## MgCdPbHgSe4 in I-4
DFT (LDA) results
remark: doubtful: the cell and its end members may not have kept one structure
energy of mixing from MgCd2HgSe4 and MgPb2HgSe4 in the I-42m structure: 3.134 meV/atom